Simulation summary

With DFT (r2SCAN), we obtain for TcBa3LiO6 (C2/c) a hole mass (at 19° from the normal to the bc plane) of 2.0 m_e, a hole mass (along b) of 5.6 m_e and a hole mass (at 19° from c) of 6.0 m_e.

Calculations on ordered Cs0.5Rb0.5IO3 (Pm) with DFT (r2SCAN) yield a hole mass (normal to the ab plane) of 0.70 m_e, a hole mass (along b) of 1.1 m_e and a hole mass (along a) of 1.3 m_e.

With r2SCAN+rVV10, we obtain for Cl3AsF6 (P2_1/c) a hole mass (at 24° from [101]) of 8.8 m_e.

With r2SCAN+rVV10, we obtain for C15H13ClNO2PSe (P-1) a hole mass (at 10° from a) of 3.7 m_e, a hole mass (at 10° from [01−1]) of 7.7 m_e and a hole mass (at 14° from [011]) of 30 m_e.

With r2SCAN+U, we obtain for CrGdSeO6 (P-31c) a hole mass (in the ab plane) of 7.3 m_e and a hole mass (along c) of 11 m_e.

With r2SCAN+rVV10, we obtain for MgCeK2S4 (P2/m) a hole mass (at 7° from a) of 1.4 m_e, a hole mass (at 7° from the normal to the ab plane) of 4.7 m_e and a hole mass (along b) of 5.9 m_e.

Calculations on HfAgYS4 (Imma) with DFT (r2SCAN) yield a hole mass (along a) of 0.27 m_e, a hole mass (along c) of 0.79 m_e and a hole mass (along b) of 2.4 m_e.

Calculations on SnNa4Se4 (P-42_1c) with r2SCAN+rVV10 yield a hole mass (in the ab plane) of 0.97 m_e and a hole mass (along c) of 1.5 m_e.

Calculations on SrReO4F (C2/m) with DFT (r2SCAN) yield a hole mass (at 4° from c) of 34 m_e.

Calculations on CdRb2I2Cl2 (I4/mmm) with r2SCAN+rVV10 yield a hole mass (in the ab plane) of 3.2 m_e and a hole mass (along c) of 2.9 m_e.

Calculations on MnCoTl2Cl6 (P-1) with r2SCAN+U yield a hole mass (at 8° from [1−1−1]) of 3.5 m_e, a hole mass (at 7° from [111]) of 4.4 m_e and a hole mass (at 14° from [1−11]) of 7.5 m_e.

With DFT (r2SCAN), we obtain for PtTl2S2 (Pbam) a hole mass (along b) of 0.28 m_e, a hole mass (along c) of 0.76 m_e and a hole mass (along a) of 1.3 m_e.

With DFT (r2SCAN), we obtain for ordered K0.75Na0.25Si (P2_1/c) a hole mass (at 4° from a) of 0.58 m_e, a hole mass (along b) of 4.1 m_e and a hole mass (at 4° from the normal to the ab plane) of 6.4 m_e.

Calculations on Sb2Se (P1) with r2SCAN+rVV10 yield a hole mass (at 8° from [1−10]) of 0.11 m_e, a hole mass (at 7° from the normal to the ab plane) of 0.78 m_e and a hole mass (at 17° from a) of 1.3 m_e.

Calculations on FeSn2B2O6 (C2/m) with r2SCAN+U+rVV10 yield a hole mass (along b) of 14 m_e and a hole mass (at 2° from c) of 30 m_e.

With r2SCAN+rVV10, we obtain for C14H16CuN8O10 (P-1) a hole mass (at 2° from b) of 1.7 m_e and a hole mass (at 15° from [1−11]) of 15 m_e.

With r2SCAN+U, we obtain for RhMnAgCl6 (P-31c) a hole mass (in the ab plane) of 3.3 m_e and a hole mass (along c) of 1.9 m_e.

With DFT (r2SCAN), we obtain for Fe2Cu2Ba3O5Se2 (I4/mmm) a hole mass (in the ab plane) of 0.69 m_e.

Calculations on FeKF4 (Pnma) with r2SCAN+U yield a hole mass (along c) of 3.4 m_e, a hole mass (along a) of 6.3 m_e and a hole mass (along b) of 9.6 m_e.

Calculations on MgCa2BaSe4 (Cmcm) with r2SCAN+rVV10 yield a hole mass (along c) of 0.36 m_e, a hole mass (along a) of 1.8 m_e and a hole mass (along b) of 2.4 m_e.

With DFT (r2SCAN), we obtain for Ruddlesden-Popper Ti2Ca3O7 a hole mass (along c) of 5.3 m_e, a hole mass (along b) of 6.3 m_e and a hole mass (along a) of 16 m_e.

With r2SCAN+rVV10, we obtain for Sr2CN2I2 (C2/m) a hole mass (at 3° from [10−1]) of 0.86 m_e, a hole mass (along b) of 0.91 m_e and a hole mass (at 9° from [101]) of 3.3 m_e.

With DFT (r2SCAN), we obtain for MnMgS2 (R3m) a hole mass (in the ab plane) of 2.3 m_e and a hole mass (along c) of 1.3 m_e.

With DFT (r2SCAN), we obtain for SnAg2F6 (P4_2/mnm) a hole mass (in the ab plane) of 4.5 m_e and a hole mass (along c) of 18 m_e.

Calculations on C8H7CuIN3 (P-1) with r2SCAN+rVV10 yield a hole mass (at 5° from a) of 5.0 m_e, a hole mass (at 13° from c) of 10 m_e and a hole mass (at 6° from the normal to the ac plane) of 19 m_e.

Calculations on FeI3O9 (P6_3) with DFT (r2SCAN) yield a hole mass (in the ab plane) of 3.4 m_e and a hole mass (along c) of 2.5 m_e.

With r2SCAN+rVV10, we obtain for OsOF4 (P2_1/c) a hole mass (along b) of 7.4 m_e and a hole mass (along c) of 12 m_e.

With r2SCAN+rVV10, we obtain for K3Ag3Ta2S8 (C2/c) a hole mass (along b) of 0.79 m_e, a hole mass (at 6° from the normal to the bc plane) of 9.5 m_e and a hole mass (at 6° from c) of 31 m_e.

With r2SCAN+rVV10, we obtain for BiCa4Te2I (I4/mmm) a hole mass (in the ab plane) of 1.3 m_e and a hole mass (along c) of 0.30 m_e.

With r2SCAN+U, we obtain for KTP-type KVO5P a hole mass (along c) of 7.3 m_e, a hole mass (along a) of 14 m_e and a hole mass (along b) of 17 m_e.

Calculations on Gd2GeAt2 (P-3m1) with r2SCAN+rVV10 yield a hole mass (in the ab plane) of 0.64 m_e and a hole mass (along c) of 6.6 m_e.

With r2SCAN+rVV10, we obtain for BiCaLiCl6 (P-31c) a hole mass (in the ab plane) of 7.0 m_e and a hole mass (along c) of 10 m_e.